Computed values

crystal  symmetry  case  theory  remark  result
HfO5Y2  #63  Si interstitial  r²SCAN, against HSE06's band edges  -  position of the defect's donor level below E_CBM 1.58 eV; acceptor ionization energy 4.66 eV; distance of the deepest charge transition level from the closer band edge 2.73 eV
ZrNb2Fe9  R-3m  (10-17) surface  DFT-r2SCAN  -  work function φ 4.03 eV
CuInTi  #63  -  DFT-r2SCAN  the magnetic order is undecided  highest magnetic moment on any atom 0.53 Bohr magnetons; saturation magnetization 0.00 T; spin polarization ratio at the Fermi energy (absolute value) 0.00 %; energy change from FM to the most stable non-FM ordering -2 meV per magnetic atom
AgAlCd2Se4  #121  (101) surface plane  r²SCAN+rVV10  -  surface formation energy 0.52 J m⁻²
HfZr2N2H  P-3m1  -  r²SCAN+rVV10  -  elongation of the equilibrium morphology 1; Wulff shape flatness 1.225; dominant facet family's share of the equilibrium crystal shape (ECS) area 46 %; ⟨γ⟩_Wulff 1.88 J m⁻²; energy of formation for a particle 5 nanometres in size -1.321 eV/atom; equilibrium crystal shape (ECS) sphericity Ψ 0.88
Ti4GeC3  P63/mmc  (10-12) surface  DFT-r2SCAN  -  surface formation energy 2.37 J m⁻²
Nb3Te  Pm-3n  interstitial H  DFT-r2SCAN  -  Eb of one added H atom -0.16 eV; volume occupied by a single inserted H atom 4.0 Å3; ΔM_tot of the cell on adding one H atom 0.00 Bohr magnetons
wilkmanite (Ni3Se4)  C2/m  (100) surface, no spin  RPBE  -  work function φ 5.15 eV